Calculated properties

r²SCAN+rVV10 run on orthorhombic AuCClO (Cmcm, No. 63) finished: magnetic moment per atom = 0.00 μ_B/atom
r²SCAN+D4 run on monoclinic AsF₈Sb (P2₁/m, No. 11) finished: magnetic moment per atom = 0.00 μ_B/atom
r²SCAN+rVV10 run on monoclinic B₂S₂Se (P2₁/m, No. 11) finished: magnetic moment per atom = 0.00 μ_B/atom
DFT (r2SCAN) run on triclinic Cs₂Mg₃Nb₂S₉ (P1, No. 1) finished: magnetic moment per atom = 0.00 μ_B/atom
r²SCAN+D4 run on orthorhombic bismuth oxide fluoride (Cmcm, No. 63) finished: magnetic moment per atom = 0.00 μ_B/atom
DFT (r2SCAN) run on tetragonal thallium tetrafluoroaluminate (I4/mcm, No. 140) finished: magnetic moment per atom = 0.00 μ_B/atom
r²SCAN+U run on trigonal AsF₄LaMn₂ (P3m1, No. 156) finished: magnetic moment per atom = 0.00 μ_B/atom
DFT (PBE) run on rhombohedral phosphorus finished: magnetic moment per atom = 0.00 μ_B/atom
DFT (r2SCAN) run on rhombohedral Be₂F₇O₆P₃ (R32, No. 155) finished: magnetic moment per atom = 0.00 μ_B/atom
r²SCAN+rVV10 run on monoclinic SSc₂Se₄Zr (C2/m, No. 12) finished: magnetic moment per atom = 0.00 μ_B/atom
DFT (r2SCAN) run on orthorhombic Cu₃Ga₃S₈Zn₂ (P222, No. 16) finished: magnetic moment per atom = 0.00 μ_B/atom
DFT (r2SCAN) run on B2 PtSc finished: magnetic moment per atom = 0.00 μ_B/atom